{"formula": "S₃SbSc", "sg": "Pnma, #62", "case": "neutral sulfur vacancy (V_{S})", "xc": "r2SCAN+rVV10", "net magnetic moment of the vacancy supercell relative to the pristine supercell [μB]": 0.00}